amorphous MoO3 with 4.1 OH per nm² (a model of molybdenum's native oxide), reaction O-H* + Hf(NMe2)4 → O-Hf(NMe2)3* + HNMe2 (Hf(NMe2)4 = tetrakis(dimethylamido)hafnium) at a full inhibitor layer of bis(dimethylamino)dimethylsilane (bound by SiMe2(NMe2)2 + H* → SiC4H12N* + C2H7N; 2.0 per nm²), 1.46 nm² cell, gas at 10 Pa by transition-state theory on optB88-vdW//r2SCAN+rVV10 (remark: not checked against measurements; from a constrained structure, not a true saddle; one patch of a glass that a learned potential made; the true top may be higher; with estimated vibrations) => lg(r$_{net}$ / s⁻¹) per site, competing pathways excluded, T = 150 °C 4.1, lg(r$_{net}$ / s⁻¹) per site, competing pathways excluded, T = 250 °C 4.1, lg(r$_{net}$ / s⁻¹) per site, competing pathways excluded, T = 350 °C 4.0
disordered RuO$_{2}$ layer on Ru(0001), with 3.8 OH per nm² (a model of ruthenium's native oxide), reaction C2H3O2* → CH3* + CO2 at a full inhibitor layer of acetic acid (bound by AcOH + OH* → C2H3O2* + H2O; 3.8 per nm²), 1.57 nm² cell by transition-state theory on rev-vdW-DF2//r2SCAN+rVV10 (remark: r2SCAN+rVV10 missed its lab check on layers' densities and losses; a higher saddle may lie on the way; a structure isn't fully relaxed; faster ways of decomposing weren't searched; its electronic state is in doubt; one patch of a glass that a learned potential made; the loss may only thin the layer) => lg(r$_{net}$ / s⁻¹) per site, competing pathways excluded, T = 150 °C -9.1, lg(r$_{net}$ / s⁻¹) per site, competing pathways excluded, T = 250 °C -4.7, lg(r$_{net}$ / s⁻¹) per site, competing pathways excluded, T = 350 °C -1.8, lg(r$_{net}$ / s⁻¹) per site, competing pathways excluded, T = 450 °C 0.3
pristine TiN(100), reaction Ru(tmm)(CO)3 → Ru(tmm)(CO)2* + CO* (Ru(tmm)(CO)3 = tricarbonyl(trimethylenemethane)ruthenium) at a full inhibitor layer of 1,2-ethanedithiol (bound by ethanedithiol → C2H5S2* + ½ H2; 3.4 per nm²), 1.78 nm² cell, gas at 10 Pa by transition-state theory on rev-vdW-DF2//r2SCAN+rVV10 (remark: not checked against measurements; an unconfirmed saddle; its electronic state is in doubt; the reference layer relaxed to a lower form; with estimated vibrations) => log10 of the surface reaction rate constant relative to the adsorbed state, k in s⁻¹, T = 250 °C -4.5
α-cristobalite SiO2(101) with 4.9 single silanols per nm², tricarbonyl(trimethylenemethane)ruthenium adsorbed on a full inhibitor layer of (dimethylamino)trimethylsilane (bound by SiMe3(NMe2) + H* → SiC3H9* + C2H7N; 2.5 per nm²), less one molecule per cell,, 1.63 nm² cell, gas at 10 Pa by transition-state theory on rev-vdW-DF2//r2SCAN+rVV10 (remark: not checked against measurements; with estimated vibrations) => log10 of the equilibrium fractional coverage of the molecular (non-dissociated) precursor state at 250 °C, ignoring its reactions -8.4
Cu(111) (clean surface), reaction Ru(C6H6)(chd) → C12H13Ru* + H* (by C-H scission; Ru(C6H6)(chd) = (benzene)(1,3-cyclohexadiene)ruthenium), 0.88 nm² cell by rev-vdW-DF2//r2SCAN+rVV10 (remark: not checked against measurements) => reaction energy to the adsorbed products relative to the separated reactants (annealed surface) -0.47 eV
Si(100)-(2×1) surface with one OH and one H per dimer and all OH groups aligned on one side of the row, reaction Ru(dmbd)(CO)3 → Ru(dmbd)(CO)2* + CO (Ru(dmbd)(CO)3 = tricarbonyl(2,3-dimethylbutadiene)ruthenium), 1.18 nm² cell, gas at 10 Pa by transition-state theory on optB88-vdW//r2SCAN+rVV10 (remark: r2SCAN+rVV10 missed its lab check on sticking probabilities; with estimated vibrations) => Arrhenius activation energy at 250 °C, relative to the adsorbed state 1.65 eV, log10 of the surface reaction rate constant relative to the adsorbed state, k in s⁻¹, T = 250 °C -2.7, log10(k$_{rev}$/s⁻¹) at 250 °C 10.6, log10 of the reaction probability at 250 °C -13.7
Mo(110) (clean surface), reaction MoF6 → MoF4* + F* + F* at a full inhibitor layer of aniline (bound by aniline → C6H6N* + ½ H2; 2.6 per nm²), 1.54 nm² cell by r2SCAN+rVV10 (remark: the inhibitors move aside, over an unknown barrier) => reacting molybdenum–fluorine distance at the transition state, shortest of 3 2.17 Å, longest reacting Mo–F bond distance in the transition-state structure, of 3 4.69 Å, reacting Mo···Mo separation at the saddle point 4.17 Å
(2×1) oxygen-covered W(110) surface (½ ML in threefold sites), tetrakis(dimethylamido)hafnium adsorbed on a full inhibitor layer of aniline (bound by aniline → C6H6N* + ½ H2; 3.5 per nm²), 1.70 nm² cell, gas at 10 Pa by transition-state theory on rev-vdW-DF2//r2SCAN+rVV10 (remark: not checked against measurements; with estimated vibrations) => log10 of the equilibrium fractional coverage of the molecular (non-dissociated) precursor state at 250 °C, ignoring its reactions -11.0
bare CoSi2(111), ending in a Si-Co-Si trilayer, reaction HfCl4 → HfCl3* + Cl* at a full inhibitor layer of aniline (bound by aniline → C6H6N* + H*; 3.6 per nm²), less one molecule per cell,, 1.10 nm² cell, gas at 10 Pa by transition-state theory on rev-vdW-DF2//r2SCAN+rVV10 (remark: not checked against measurements; an unconfirmed saddle; with estimated vibrations) => Arrhenius activation energy at 250 °C, relative to the adsorbed state 0.21 eV, log10 of the surface reaction rate constant relative to the adsorbed state, k in s⁻¹, T = 250 °C 11.1, log10(k$_{rev}$/s⁻¹) at 250 °C 10.8, log10 of the forward rate per site in s⁻¹ at 250 °C, ignoring the reverse reaction 4.1
amorphous HfO2 with 6.7 OH per nm², carrying the product of Ru(tmm)(CO)3 → Ru(tmm)(CO)2* + CO, reaction Ru(tmm)(CO)2* + H2 → RuH(CO)2(tmm·H)* (and then RuC6H8O2 leaves to the gas), 1.19 nm² cell by HSE06-D3(BJ)//r2SCAN+rVV10 (remark: not checked against measurements; one patch of a glass that a learned potential made) => activation barrier from the adsorbed state 0.76 eV, transition-state energy relative to the separated reactants 0.59 eV, reaction energy to the adsorbed products relative to the separated reactants (annealed surface) -0.86 eV, net reaction energy with reactants and products at infinite separation and the surface annealed 0.09 eV, desorption energy of the gaseous by-product 0.95 eV
Ru(0001) (clean surface), reaction imidazole → N2C3H3* + H* (by N-H scission), 1.01 nm² cell by optB88-vdW//r2SCAN+rVV10 (remark: not checked against measurements) => final-state energy with products adsorbed, relative to reactants at infinite separation -1.83 eV
β-Si3N4(0001) with 6.0 OH and 6.0 NH per nm², carrying the product of O-H* + RuCpEt(CO)2 → O-Ru(C5H5)(CO)2* + C2H6, reaction Ru(C5H5)(CO)2* + H2 → RuH(C5H5)(CO)2* + H* (with that H on an atom that held the fragment), 1.50 nm² cell, gas at 10 Pa by transition-state theory on r2SCAN+rVV10 (remark: not checked against measurements; a product has no bond to the surface, and might desorb; other bonds change too; the slab has a lower form) => log10(k$_{rev}$/s⁻¹) at 250 °C -5.7